Simulation summary

amorphous phase of WO3, reaction W-O + HF → W-F + H-O of one molecule with one W-O bond, at one 1.94 Å bond picked as typical, with the attacked W bonded to 6 O, and the leaving O to 2 W at an angle of 121° to the bond by r²SCAN+rVV10 (remark: a learned potential made the glass; its cells are open ones, with large voids; the attacked bond doesn't fully break) → theoretical gap of the cell at Γ (at the transition state) 2.67 eV, theoretical gap of the cell at Γ (in the product) 2.74 eV
reaction Ir(EtCp)(CO)2* → Ir(cyclo[C(CHCH3)CHCHCHCH])(CO)2* + H* on Ir(111) precovered with 5.6 NH per nm², 1.61 nm² cell by harmonic transition-state theory on RPBE//rev-vdW-DF2 (remark: the layer has a lower arrangement that the search missed; the layer rearranges into a higher form than its reference, and a lower one may exist; the search may have missed a lower arrangement of the layer; may be too fast, as any rise to the separated fragments isn't counted) → log10 of the reaction probability per collision from the gas (300 °C, if the layer doesn't block it) -14.2
amorphous indium gallium oxide with an atomic In:Ga ratio of 3:1, In atom (bonded to 6 O; 3.60 Å from the defect) at interstitial H (charge +1; as a hydroxyl; nearest metals In at 2.6 Å, In at 2.6 Å, In at 2.6 Å, In at 2.8 Å and In at 3.2 Å) by DFT-r2SCAN (remark: not checked against measurements; a learned potential made the glass; includes a lasting rearrangement of the glass; without the cell's charged background, about 0.2 eV higher per unit of positive charge; with the core hole its sign may differ) → initial-state In 1s binding-energy shift (relative to its element's mean in the defect-free film) 0.06 eV, initial-state In 1s binding-energy shift (relative to the same atom without the defect) 0.14 eV
wurtzite CdSe (P63mc) with Al on 1.39% of the Cd sites (2.4×10²⁰ cm⁻³), periodic array of neutral dopants, at the undoped r2SCAN+rVV10 lattice, no spin-orbit coupling by LAK on r²SCAN geometries (remark: not checked against measurements) → dopant scattering potential for electrons (rms matrix element times cell volume, between states 0.30 Å⁻¹ apart and 0.56 eV from the band edge) 130 eV Å³
HCOOH adsorbed on Ru(0001) precovered with 1.9 chd per nm², 1.59 nm² cell, chd: 1,3-cyclohexadiene by optB88-vdW//rev-vdW-DF2 (remark: the same calculation in rev-vdW-DF2 missed its lab check on clean surfaces; the clean surface's cell may differ in width) → change in adsorption energy from the clean surface (positive if weaker) -0.03 eV
A-type La2O3, nearest-neighbor Sc_La–V_La pair, in the lowest form on its migration path by DFT-PBEsol (remark: a rival form or path lies close; not checked against measurements) → relaxation volume (charge -3, Fermi level at the valence band top) 1.2 Å³, relaxation volume (charge -3, Fermi level at the conduction band bottom) 0.2 Å³
van der Waals heterostructure of monolayer SnSe2 on polar monolayer In2Te3 (α-In2Se3 structure), 2×2 on √3×√3 cells, rotated by 30°, the polar layer strained to fit, the polar layer's dipole towards SnSe2, which lies on its fourfold side by optB86b-vdW (remark: not checked against measurements; rough, as the gap is nearly or fully closed; sensitive to the choice of valence shells) → interlayer binding energy 16.15 meV/Å², interlayer spacing between the facing atomic planes 3.430 Å
coherent Rh(111)/Ru(0001) interface doped with Co, one solute atom per 0.75 nm², matched at 1:1 surface cells, rotated by 0°, Ru strained by -0.6% and -0.6% by RPBE (remark: the same calculation in r2SCAN missed its lab check; an idealized interface, with no sites tried inside the Ru; the conductor would break within itself first) → Rice-Wang change in the work of separation per solute atom (negative if embrittling) (solute on the Rh fracture surface) -0.22 eV
bare amorphous Al2O3, C atom (bonded to 3 H and N; one of 2 alike) of intact adsorbed SiMe3(NMe2), coverage 0.90 per nm² by r²SCAN ΔSCF on r²SCAN+rVV10 geometries (remark: not checked against measurements; one small patch, and a learned potential made the glass; at best metastable, as a reacted form is lower) → core-level C 1s binding-energy shift (relative to C bonded to 3 H and N in gaseous SiMe3(NMe2)) 0.61 eV, initial-state part of the C 1s shift (relative to C bonded to 3 H and N in gaseous SiMe3(NMe2)) 1.51 eV, final-state (screening) part of the C 1s shift (relative to C bonded to 3 H and N in gaseous SiMe3(NMe2)) -0.90 eV
ZrN [Fm-3m], S trapped at a vacancy of N, S next to 6 Zr by PBEsol on rescaled r²SCAN geometries (remark: not checked against measurements; the lowest interstitial has a host atom off its site, which may take a high barrier to reach; in the undisturbed crystal it would dissolve less, bind to vacancies much more strongly and perhaps move faster; the small cell strains the interstitial, raising its energy) → binding energy of interstitial S to the vacancy (positive if they attract, without zero-point energy) 6.16 eV, binding energy of interstitial S to the vacancy (positive if they attract, with zero-point energy from r2SCAN) 6.16 eV
gas-phase proton-transfer reaction TaH2F3 + H2 → TaH3F2 + HF by PW6B95-D3(BJ)//ωB97X-D3(BJ) (remark: the same calculation in ωB97M-V missed its lab check on transition metals' reaction enthalpies) → reaction enthalpy at 298 K 160.2 kJ/mol
diamond cubic Si, nearest-neighbor C_Si–Na_i pair, net spin 1 μB at charge 0 and 0 μB at charge -1 by DFT-r2SCAN (remark: one charge is never the lowest (negative U); the pair isn't bound at some charges; such values missed their lab check) → emission width at 0 K (hole capture at charge -1) 0.10 eV